* MoRuPt₄Si₆ (Pm), +1.12% shear deformation between [010] and [001]: PET-OMat-S (machine-learned potential) strain energy 0.628 meV atom⁻¹, shear stress τ 1.216 GPa
* AgGaSSe, 2D form: HSE06 (remark: doubtful: this k-mesh is coarse for a metal) work function φ 5.84 eV
* K₂La₂Si₃O₁₀ (I4/mmm): PBEsol elastic constant C13 74.92 GPa, elastic constant C33 131.1 GPa, elastic constant C44 51.71 GPa, polycrystalline Poisson's ratio ν (Hill average) 0.258, isotropic aggregate V_P 6.489 km/s, transverse acoustic velocity v_T in polycrystalline form 3.708 km/s
* rock-salt RbBr: PBE formation energy per atom -2.00 eV atom⁻¹; vs measured: formation enthalpy -394.6 kJ/mol (cubic, 298 K)
* Ni₃Pd (Fm3̄m), 8 GPa: MACE-MPA-0 (machine-learned potential) average volume per atom 11.7 Å³ per atom
* Sn₂S₃Se (Imm2): PBE+D3(BJ) average volume per atom 24.3 Å³ per atom
* ReCl₆ (R3̄), uniaxial strain ε = -1% along [0001]: LDA (remark: doubtful) strain energy 0.375 meV atom⁻¹, applied uniaxial stress (σ > 0 for tension) -0.575 GPa
* TiGe₂O₆ (C2): r²SCAN CBM effective mass 1.65 m_0
* Li₂MnV₃O₈ (R3m), 4 GPa: PBE net spin moment 0.57 Bohr magnetons per atom
* zinc-blende SiC: HSE06 computed bandgap energy 2.24 eV; vs measured: band gap 2.2 eV (3C, 298 K)
* In4Se3S, sheet, +1% biaxial strain in its plane: PBE strain energy 1.336 meV atom⁻¹, average in-plane stress σ_2D (+ tensile, − compressive) 0.619 N/m
* HfZr₃C₄ (C2/m): LDA DOS near E_F (about ±0.2 eV) 0.149 states/eV per atom